| compound | symmetry | case | functional | remark | result |
|---|---|---|---|---|---|
| tetragonal Ni2Cu2Al | I4/mmm, no. 139 | (001) biaxial strain, ε = -1% | PET-OMat-S (machine-learned potential) | - | lowest optical phonon at the zone centre (negative if imaginary) 150.2 cm⁻¹ |
| Zr6BSi2 | P-62m | - | MACE-MPA-0 (machine-learned potential) | - | volume 18.4 Å³/atom |
| Sr3W2O9 | R-3m | - | GGA-PBEsol | doubtful | hole mass (harmonic mean over directions) 1.426 m_e |
| Sn2GeSi | C2 | +2.4% uniaxial strain along [100] | GGA-PBEsol | - | lowest optical phonon at the zone centre (negative if imaginary) 50.83 cm⁻¹ |
| orthorhombic RbKPdBr4 | Pmmm, no. 47 | - | GLLB-SC | - | calculated band gap 2.70 eV |
| monoclinic VMn2 | C2/m, no. 12 | same cell size and shape as VMo2 | MS-B86bl | doubtful | density of states within about 0.2 eV of the Fermi level 0.747 states/eV per atom; spin polarisation near the Fermi level -35.28 %; largest spin moment on one atom 3.437 μB |
| tetragonal MgTe | P4_2/mnm, no. 136 | - | r²SCAN | without LO-TO splitting | top optical phonon 277 cm-1 |
| monoclinic ScInN2 | Cm, no. 8 | - | HISS | - | mean electron mass 0.29 m_e |
| B5N3Sb2 | Imm2 | - | PET-MAD-S 1.6 (machine-learned potential) | - | energy of formation 0.00 eV/atom |
| rhombohedral Zr3ON | R-3, no. 148 | - | GGA-PBEsol | - | bulk modulus 200 GPa |
| monoclinic Co2NiGe3 | C2/m, no. 12 | - | LDA | - | calculated band gap 0.00 eV |
| orthorhombic MgZnS2 | Pna2_1, no. 33 | (001) biaxial strain, ε = -0.5% | HISS | - | calculated band gap 4.59 eV |
| KSbF6 | Fm-3m | - | rSCAN | - | calculated smallest direct gap 6.557 eV |
| tetragonal Ba4AsP | P4/mmm, no. 123 | - | GAM | - | volume 41.2 Å³/atom |
| orthorhombic In4NAs3 | Pmm2, no. 25 | - | GGA-PBEsol | - | lowest optical phonon at the zone centre (negative if imaginary) 43.03 cm⁻¹ |
| KNaZrCl6 | I-4 | - | GGA-PBEsol | - | highest zone-centre vibration of the computed cell 322.7 cm⁻¹ |